First-principles data

Calculations on CdMn16Cr7O32 (P1) with hybrid DFT (HSE06) yield a crystal density of 5.04 g cm⁻³ and an energy above the convex hull of competing phases of 30 meV/atom.